Computed values

Within DFT-r2SCAN, an O atom (bonded to 1 Al at 1.82 Å, 1 W at 2.13 Å and 1 Zr at 2.18 Å; bonded to the added Al; 2.0 Å into the orthorhombic Hf0.5Zr0.5O2 from the electrode's outer plane that the polarization points towards) at Al on Zr's site (3.1 Å into the orthorhombic Hf0.5Zr0.5O2 from the electrode's outer plane that the polarization points towards) in a stack of orthorhombic Hf0.5Zr0.5O2 between W(001) electrodes with 6.0 more O per nm² (remark: one small model of the interface; the stack has a lower, rebuilt form) is found to have a Bader charge of O (ground state) of -1.43 e and a gain of electrons on the atom with a core hole (in the bands within about 1 eV of the Fermi level) of -0.02.
the gas-phase dissociation InMe(vinyl) → In(vinyl) + CH3 was studied in ωB97M-V//ωB97X-D3(BJ) (remark: not checked against measurements), where its bond dissociation energy at 0 K equals 1.10 eV.
H3PO4-assisted hydrolysis of the Si–N bond in the SiCN cluster model Si(CH2SiH3)(OH)2-NHSiH3 in aqueous solution (3 added explicit waters, c(etchant) = 1 mol/L, along the associative path) was studied in ωB97M-V/SMD//B3LYP-D4 (remark: this method missed its lab check), where its electronic energy of the product complex relative to the separated reactants equals -105.1 kJ/mol.
An ordered monolayer of the phosphonic acid C8H19O3P (R-PO(OH)2 → RPO3H* + H*, R = octyl, H* on a surface anion) on bare wurtzite ZnO(10-10) was studied in rev-vdW-DF2 (remark: not checked against measurements; a small difference, which magnifies errors; at one density or more, a proton has passed between the heads, so the equation gives their average form), where its reaction energy per added molecule (on going from 2.98 to 3.98 per nm², negative if favourable) equals -2.5 eV.
gaseous Mg(OAc)2 (name: bis(acetato)magnesium) was studied in ωB97M-V//ωB97X-D3(BJ) (remark: the ion is at best metastable), where its Mg 3s share of the extra electron's orbital in the relaxed anion equals 52 %, its O 2p share of the extra electron's orbital in the relaxed anion equals 5 %, its share of the extra electron's orbital in the relaxed anion that lies outside the free atoms' occupied shells equals 39 % and its root-mean-square radius of the extra electron's orbital in the relaxed anion equals 2.8 Å.
Within HSE06-D3(BJ)//r2SCAN+rVV10, the reaction OctSH → C8H17S* + H* (by S-H scission, opening one of the surface's Si-N bonds; OctSH = 1-octanethiol) on a-Si3N4 with 4.3 NH2/nm² and 4.3 NH/nm² (2.33 nm² of surface per supercell) (remark: r2SCAN+rVV10 missed its lab check on barriers; its edge-sharing tetrahedra may be unusually reactive; one patch of a glass that a learned potential made; the slab has a lower form) is found to have an activation barrier (from the adsorbed state) of 1.03 eV and a transition-state energy (relative to the separated reactants) of -0.17 eV.
An O atom (neighbours In at 2.11 Å (which has 6 O), In at 2.13 Å (4 O), In at 2.18 Å (6 O), In at 2.26 Å (5 O); 2.7 Å from the defect) at an O vacancy holding two H (charge 0; as two H on metals; the missing O was bonded to 4 In; nearest metals In at 2.1 Å, In at 2.2 Å, In at 2.3 Å, In at 2.3 Å and In at 3.4 Å) in amorphous In-Ga-Zn oxide (In:Ga:Zn = 10:1:1) was studied in HSE06 on r2SCAN geometries (remark: such values missed their lab check; a learned potential made the glass), where its quadrupole coupling C_Q of ¹⁷O equals -2.05 MHz and its field-gradient asymmetry η equals 0.19.
Within r2SCAN-D4/SMD//B3LYP-D4, the aqueous oxidation of the Ge-Si bond of GeH2-Si on an edge of a ten-atom cage cut from silicon and capped with H, as on a (100) face, with Si elsewhere (a cluster model of SiGe) by HO2⁻ (stepwise oxidative pathway, 1 M etchant, 3 added explicit waters) (remark: this method missed its lab check) is found to have a Gibbs energy of the reactant complex relative to the separated reactants (25 °C) of 26.3 kJ/mol, a Gibbs energy of the first transition state relative to the separated reactants (Si-O forms, 25 °C) of 35.4 kJ/mol, a Gibbs energy of the intermediate relative to the separated reactants (with the bond whole, 25 °C) of 11.3 kJ/mol, a Gibbs energy of the second transition state relative to the separated reactants (Ge-O forms, Ge-Si breaks and O-O breaks, 25 °C) of 22.1 kJ/mol and a Gibbs energy of the product complex relative to the separated reactants (25 °C) of -383.2 kJ/mol.
The O atom (of those within 4 Å) whose 1s level changes most at an O vacancy (charge 0) in amorphous oxide of Ga and Zn in the atomic ratio 1:5 was studied in DFT-r2SCAN (remark: such values missed their lab check; a learned potential made the glass), where its size of the quadrupole coupling C_Q of ¹⁷O (mean over 8 sites) equals 3.55 MHz, its size of the quadrupole coupling C_Q of ¹⁷O (lowest of 8 sites) equals 2.12 MHz, its size of the quadrupole coupling C_Q of ¹⁷O (highest of 8 sites) equals 4.55 MHz and its scatter (1σ) of the size of the quadrupole coupling C_Q of ¹⁷O (over 8 sites) equals 0.75 MHz.
Within transition-state theory on rev-vdW-DF2//r2SCAN+rVV10, the reaction SiH3CH3(g) → SiH2CH3* + H* (dissociative adsorption) at the two atoms of one dimer (bare Si and bare Si) on clean Si(001)-(2×1) surface with one Ga substituted just below the reaction site (slab model with a 2.36 nm² lateral cell) (remark: r2SCAN+rVV10 missed its lab check on barriers) is found to have a log10 of the rate of crossing the barrier in s⁻¹ (from the gas at 1 Torr, per free site, 400 °C) of 2.1, a log10 of the rate of crossing the barrier in s⁻¹ (from the gas at 1 Torr, per free site, 600 °C) of 2.1, a log10 of the rate of crossing the barrier in s⁻¹ (from the gas at 1 Torr, per free site, 800 °C) of 2.1, a log10 of the rate of crossing the barrier in s⁻¹ (from the gas at 1 Torr, per free site, 1000 °C) of 2.1, a log10 of the rate constant of crossing the barrier in s⁻¹ (from the adsorbed state, 400 °C) of 9.1 and a log10 of the rate constant of crossing the barrier in s⁻¹ (from the adsorbed state, 600 °C) of 9.8.
Within DFT-PBEsol, perovskite-type CaTiO3 in which yttrium replaces 3 of the calcium atoms and aluminum replaces 3 of the titanium atoms in 8 formula units (one special quasirandom structure, stress-free, space group P1) (remark: not checked against measurements) is found to have a lowest zone-center optical phonon (40-atom cell, no LO-TO splitting) of 95 cm-1 and a highest zone-center optical phonon (40-atom cell, no LO-TO splitting) of 784 cm-1.
the intermediate in the aqueous cleavage of the Hf-O bond of Hf(OH)3-OY(OH)2(H2O) (a cluster model of doped or mixed HfO2) by F⁻ (3 further explicit waters, etchant at 1 mol/L, a path on which the metal first binds the new group; at this point: with the bond whole and a new group other than water on the metal) was studied in ωB97M-V/SMD//B3LYP-D4, where its Hf-O Wiberg bond order (bond to the leaving group) equals 0.47, its intrinsic atomic orbital charge on the central Hf equals 1.71 e, its intrinsic atomic orbital charge on the leaving O equals -0.84 e and its Hf-F Wiberg bond order (new bond) equals 0.59.